Simulation summary

r2SCAN with spin–orbit coupling predicts that PtCo3Sc4 (Pmmm) has a magnetic anisotropy energy density of 0.14 MJ/m³, a magnetic anisotropy ΔE of 0.038 meV per magnetic atom and a net spin magnetization of 0.10 T.
HSE06 gives RuMnBa2O6 (C2/m) a computed band gap of 1.4 eV.
r²SCAN predicts that BiIn2Au4 (C2/c) has a ΔE_f of -0.1 eV/atom.
r²SCAN predicts that Ag3NiHf2 (P4mm) has a net magnetic moment μ of 0.0 μ_B/atom.
r²SCAN predicts that Zn6AuIr5 (Immm) has a ΔE_f of -0.2 eV/atom.
r²SCAN predicts that Au6Ca2Sr (Immm) has a σ_abs/V for a small spherical nanoparticle in water at λ = 400–700 nm of 22 μm²/μm³ and a σ_abs/V for a small spherical nanoparticle in water at λ = 700–1350 nm of 9.2 μm²/μm³.
r2SCAN shifted to the HSE06 gap predicts that InBF4 (Pnma) has an energy at which direct absorption first reaches 1 per micrometre of 5.51 eV, a computed energy difference ΔE (absorption onset minus band gap) of 0.15 eV, an energy at which direct absorption first reaches 10 per micrometre of 5.64 eV, an α_direct at λ = 589 nm of 0.00 per μm and an ideal solar cell efficiency η (thickness L = 0.5 μm, direct absorption) of 0.0 %.
r²SCAN predicts that Mg14BiSb (P-6m2) has a real dielectric function ε_1(633 nm) of -30 and an absorptive part ε_2 of the complex permittivity for 633 nm light of 27.